tetragonal Zr<sub>4</sub>N<sub>5</sub>H (I4), (130) face / PET-MAD, on structures that it relaxed and DFT didn't (remark: on (130), with the saddle 0.66 eV below the gas) / NH<sub>3</sub> dissociation barrier starting from the gas-phase molecule, with energies and relaxed structures from a machine-learned interatomic potential 0.00 eV